At the HSE06 ΔSCF on r2SCAN+rVV10 geometries level, a surface Zn atom (bonded to 2 O and 2 F, and to F of the adsorbate; 2.7 Å below the adsorbate-free surface's top heavy atom) beside reacted XeF2 (split into FXe (on O) and F (on Zn)) on fluorinated wurtzite ZnO(10-10) with 11.9 F per nm² (coverage 0.75 per nm²) (remark: its lab check passed, but had no case like this; the surface is metastable, as it has a lower form; its calibration, in a metal, may not carry over; other products may be lower) shows a Zn 2p3/2 binding energy (referenced to the vacuum level of the adsorbate-free surface, calibrated to one measured line) of 1028.85 eV.